Calculated properties

At the ωB97M-V//r2SCAN+rVV10 level, the ligand transfer F* + TiCl4 → Cl* + TiFCl3, which hands Cl to a top Ga atom (originally bonded to 3 F and 2 O; already with 2 Cl in place of as many F) on fluorinated β-Ga2O3(010), with 11.6 F per nm² (1.37 nm² cell) (remark: not checked against measurements; the surface is metastable, as it has a lower form) shows a relative energy of the most stable bound configuration found, referenced to the separated reactants of -1.94 eV.

According to r2SCAN+rVV10, the ligand transfer F* + ZrCl4 → Cl* + ZrFCl3, which hands Cl to a top Zn atom (originally bonded to 4 F and 1 O) on fluorinated w-ZnO(10$\bar{1}$0) (11.9 F/nm²) (cell area 1.34 nm²) (remark: not checked against measurements; the surface is metastable, as it has a lower form) has a relative energy of the most stable bound configuration found, referenced to the separated reactants of -2.87 eV and a ΔE from the most strongly bound state found to the isolated products of 2.10 eV.

According to r2SCAN+rVV10, the ligand transfer F* + BFCl2 → Cl* + BF2Cl, which hands Cl to a top Li atom (originally bonded to 5 F) on LiF(100) slab (cell area 1.18 nm²) (remark: not checked against measurements) has a relative energy of the most stable bound configuration found, referenced to the separated reactants of -1.27 eV and a ΔE from the most strongly bound state found to the isolated products of 0.93 eV.

At the ωB97M-V//r2SCAN+rVV10 level, the ligand transfer F* + AlCl(CH3)2 → Cl* + AlF(CH3)2, which hands Cl to a top Al atom (originally bonded to 5 F) on fivefold-coordinated site on the α-AlF$_{3}$ (01$\bar{1}$2) surface (cell area 1.92 nm²) (remark: not checked against measurements) shows a relative energy of the most stable bound configuration found, referenced to the separated reactants of -2.75 eV.

At the r2SCAN+rVV10 level, the ligand transfer F* + SiHCl(CH3)2 → Cl* + SiHF(CH3)2, which hands Cl to a top La atom (originally bonded to 9 F) on LaF$_{3}$(0001) slab (cell area 1.33 nm²) (remark: not checked against measurements) shows a relative energy of the most stable bound configuration found, referenced to the separated reactants of -1.31 eV and a ΔE from the most strongly bound state found to the isolated products of 0.76 eV.

At the ωB97M-V//r2SCAN+rVV10 level, the ligand transfer F* + SiCl2(CH3)2 → Cl* + SiFCl(CH3)2, which hands Cl to a top Al atom (originally bonded to 2 O and 2 F) on fluorinated α-Al$_{2}$O$_{3}$(0001) with 10.2 F/nm² (cell area 1.37 nm²) (remark: not checked against measurements; the starting site has a lower form) shows a relative energy of the most stable bound configuration found, referenced to the separated reactants of -1.26 eV and a ΔE from the most strongly bound state found to the isolated products of 0.98 eV.

According to HSE06-D3(BJ)//r2SCAN+rVV10, the ligand transfer F* + SiHCl(CH3)2 → Cl* + SiHF(CH3)2, which hands Cl to a top Mg atom (originally bonded to 5 F) on MgF$_{2}$(110) slab (cell area 1.58 nm²) (remark: not checked against measurements) has a relative energy of the most stable bound configuration found, referenced to the separated reactants of -1.36 eV.

According to rev-vdW-DF2//r2SCAN+rVV10, the ligand transfer F* + SiCl2(CH3)2 → Cl* + SiFCl(CH3)2, which hands Cl to a top Sc atom (originally bonded to 5 F) on fivefold-coordinated site on ScF$_{3}$(100) (cell area 1.62 nm²) (remark: not checked against measurements) has a relative energy of the most stable bound configuration found, referenced to the separated reactants of -1.30 eV and a ΔE from the most strongly bound state found to the isolated products of 1.00 eV.

At the ωB97M-V//r2SCAN+rVV10 level, the ligand transfer F* + GaCl3 → Cl* + GaFCl2, which hands Cl to a top In atom (originally bonded to 3 O and 3 F) on fluorinated bixbyite In$_{2}$O$_{3}$(111) with 3.4 F/nm² (cell area 1.78 nm²) (remark: not checked against measurements) shows a relative energy of the most stable bound configuration found, referenced to the separated reactants of -2.53 eV and a ΔE from the most strongly bound state found to the isolated products of 2.47 eV.

At the rev-vdW-DF2//r2SCAN+rVV10 level, the ligand transfer F* + Al(C2H5)3 → C2H5* + AlF(C2H5)2, which hands C2H5 to a top Hf atom (originally bonded to 6 F) on amorphous HfF4 (1.39 nm² cell) (remark: not checked against measurements; one site of one small amorphous model) shows a relative energy of the most stable bound configuration found, referenced to the separated reactants of -1.53 eV and a ΔE from the most strongly bound state found to the isolated products of 1.70 eV.

According to HSE06-D3(BJ)//r2SCAN+rVV10, the ligand transfer F* + TiCl4 → Cl* + TiFCl3, which hands Cl to a top Cd atom (originally bonded to 7 F) on CdF2(111) (1.50 nm² cell) (remark: not checked against measurements) has a relative energy of the most stable bound configuration found, referenced to the separated reactants of -2.39 eV and a ΔE from the most strongly bound state found to the isolated products of 1.34 eV.

According to r2SCAN+rVV10, the ligand transfer F* + SiHCl(CH3)2 → Cl* + SiHF(CH3)2, which hands Cl to a top Zn atom (originally bonded to 5 F) on ZnF$_{2}$(110) slab (cell area 1.65 nm²) (remark: not checked against measurements) has a relative energy of the most stable bound configuration found, referenced to the separated reactants of -1.88 eV and a ΔE from the most strongly bound state found to the isolated products of 1.21 eV.